bare W(110), reaction MoCl5 → MoCl4* + Cl* at a full inhibitor layer of butylamine (bound by BuNH2 → C4H10N* + ½ H2; 6.1 per nm²), less one molecule per cell,, 1.48 nm² cell, gas at 10 Pa by transition-state theory on r2SCAN+rVV10 (remark: not checked against measurements; from a constrained structure, not a true saddle; other bonds change too; the adsorbed precursor is ionized, so this holds only at about one per cell; the inhibitors move aside, over an unknown barrier; the top may be a constrained point on the way into the layer; with estimated vibrations) => log10 of the site-normalised net rate (s⁻¹) at 250 °C, parallel reactions not considered 2.8, log10 of the site-normalised net rate (s⁻¹) at 400 °C, parallel reactions not considered 4.0, log10 of the site-normalised net rate (s⁻¹) at 550 °C, parallel reactions not considered 3.7
amorphous multicomponent oxide with In, Ga and Zn cations in a mole ratio of 2:1:2, O atom (bonded to 2 In and 1 Zn; 3.02 Å from the defect) at interstitial H (charge -1; as H on metal; nearest metals Zn at 1.6 Å, In at 2.1 Å, Zn at 2.5 Å, Ga at 2.5 Å and Zn at 3.2 Å) by r2SCAN meta-GGA (remark: not checked against measurements; a learned potential made the glass; usually not the lowest form at this charge; includes a lasting rearrangement of the glass; without the cell's charged background, about 0.2 eV higher per unit of positive charge; with the core hole its sign may differ) => O 1s binding energy shift in the initial-state approximation, relative to the O mean in the pristine film -0.41 eV, O 1s BE shift (initial state only, same atom, defective minus pristine) 0.09 eV
zinc-blende GeSi, W substituting for Si (W_Si), in the growth that favours it most, with chemical potentials relative to the elements of -0.93 eV for W and 0 eV for Si by r2SCAN with HSE06 band edges (remark: the defect may not keep this charge in a larger cell; not checked against measurements) => formation energy (charge -2, Fermi level at VBM) 7.00 eV
dissociative electron attachment to gas-phase RuS producing Ru⁻ and S by r2SCAN-D4//ωB97X-D3(BJ) (remark: not checked against measurements; an atom's spin-orbit lowering may be too small) => thermodynamic threshold (T = 0 K) 3.53 eV
F adsorbed on clean Ru(0001), coverage 7.9 nm⁻², reaction 1/2 F2(g) → F(surface), 0.76 nm² cell by RPBE//r2SCAN+rVV10 (remark: r2SCAN+rVV10 missed its lab check) => coverage-averaged reaction energy, 0 → this coverage -2.67 eV, average ΔE of reaction over the coverage range from 5.3 per nm² to the present coverage -2.60 eV
H-passivated Si(001)-(2×1), reaction SnH4(g) + H* → SnH3* + H2(g) (exchange with a surface group; the molecule's Sn atom gives one of its own H atoms to the leaving group, and takes the surface's) at a surface Si atom, 2.36 nm² cell by rev-vdW-DF2//r2SCAN+rVV10 (remark: not checked against measurements) => binding energy before reaction (negative if bound) -0.22 eV, ΔE_rxn from the separated reactants to the separated products -0.51 eV, reaction energy to the adsorbed product state, referenced to the separated reactants, before desorption -0.54 eV, ΔE_des of the gaseous product 0.04 eV
Si–O bond cleavage in SiF3-OSiF3 (a cluster model of SiO2) by HF in aqueous solution, 3 further explicit waters, etchant at 1 mol/L, associative path by ωB97M-V/SMD//B3LYP-D4 (remark: this method missed its lab check; the change with temperature is unreliable) => maximum Gibbs energy rise from the reactants or any minimum to a later transition state at 80 °C 32.9 kJ mol⁻¹, log10 of the per-bond transition state theory rate in s⁻¹ at 80 °C in 1 M etchant 8.0
vitreous TiO2, reaction Ti-O + HF → Ti-F + H-O of one molecule with one Ti-O bond, at one 2.17 Å bond picked as typical, with the attacked Ti bonded to 6 O, and the leaving O to 3 Ti at angles of 102° and 112° to the bond by PBE0-D3(BJ) on r2SCAN+rVV10 geometries (remark: the same calculation in r2SCAN+rVV10 missed its lab check on reaction energies; a learned potential made the glass; other bonds change too; the search is unsure in glasses with a metal; the molecule splits at another bond first; the attacked bond doesn't fully break) => energy of the product minus that of the free molecule plus the empty glass 0.07 eV
gaseous SnMe3(NSi2H6)⁺, doublet, cation of: (disilylamido)trimethyltin by ωB97X-D3(BJ) => Sn(center)–C(ligand) distance 2.110 Å, r(Sn-N) 2.186 Å, C–Sn–C angle 117 °, narrowest C–Sn–N angle 99 °, θ_max(C–Sn–N) 102 °
clean (0001) facet of Co, reaction HfCp(OMe)3 → Hf(C5H5)(OMe)2* + OMe* (HfCp(OMe)3 = (cyclopentadienyl)trimethoxohafnium), 0.84 nm² cell, gas at 10 Pa by transition-state theory on r2SCAN+rVV10 (remark: this method missed its lab check on sticking probabilities; crowded by its periodic images; the product can fall back, so it assumes a further step that takes 1 s) => log10 of the site-normalised net rate (s⁻¹) at 150 °C, parallel reactions not considered -0.7, log10 of the site-normalised net rate (s⁻¹) at 250 °C, parallel reactions not considered -0.6, log10 of the site-normalised net rate (s⁻¹) at 350 °C, parallel reactions not considered -1.6, log10 of the site-normalised net rate (s⁻¹) at 450 °C, parallel reactions not considered -3.7
NH3-promoted Si–N hydrolysis of the silicon nitride model cluster Si(OH)3-NH2 in water, 3 further explicit waters, etchant at 1 mol/L, associative path by ωB97M-V/SMD//B3LYP-D4 (remark: this method missed its lab check; in ωB97M-V/SMD it lies below a neighboring minimum, so is no barrier from that side) => ΔG of TS2 vs. separated reactants (H transfer, 25 °C) 12.1 kJ mol⁻¹
amorphous multicomponent oxide with In, Ga and Zn cations in a mole ratio of 3:1:2, Zn atom (neighbours O at 1.95, 1.96, 2.00 and 2.08 Å; nearest metal Zn at 2.97 Å; 2.32 Å from the defect) at interstitial H (charge +1; as a hydroxyl; nearest metals Zn at 2.3 Å, Zn at 2.3 Å, In at 2.6 Å, In at 2.9 Å and In at 3.0 Å) by HSE06 ΔSCF on r2SCAN geometries (remark: not checked against measurements; a learned potential made the glass; without the cell's charged background, about 0.2 eV higher per unit of positive charge) => Zn 2p core-level binding energy shift relative to the Zn average in the defect-free film 0.42 eV
SiC (silicon carbide) [P6_3mc], C_i at the 90° C-core Shockley partial in the basal plane, 4H polytype, Burgers vector 1/3⟨1-100⟩, line along ⟨11-20⟩, glide plane (0001), core structure: glide set, with the double-period reconstruction, one defect per 12.3 Å of line by HSE06 on r2SCAN geometries (remark: the same calculation in r2SCAN missed its lab check in Si) => binding energy to the dislocation in charge state 0 (positive = attractive) 5.49 eV, binding energy to the dislocation in charge state -1 (positive = attractive) 5.94 eV
adsorbed Si atom on Si-precovered Ir(111), precoverage 7.8 × 10¹⁴ cm⁻², 1.03 nm² cell by rev-vdW-DF2 => net Bader charge of the adsorbate 0.67 e, adsorption-induced work function change -0.01 eV, highest unscaled harmonic adsorbate frequency ω_max 284 cm^-1
Al7BN8 [Cm], interstitial As atom (As_i), an ordered alloy by DD-RSH-CAM (remark: a lower state may be missing; a further charge may be stable; this method missed its lab check) => q_max (stable charge states) 3 e
surface-bound CO2 on (001)-oriented, Mo/N-terminated beta-phase Mo2N by rev-vdW-DF2 (remark: this method missed its lab check on binding energies) => free energy of adsorption with harmonic vibrational contributions at 200 °C and 10 Pa -0.73 eV, free energy of adsorption with harmonic vibrational contributions at 300 °C and 10 Pa -0.48 eV, free energy of adsorption with harmonic vibrational contributions at 400 °C and 10 Pa -0.23 eV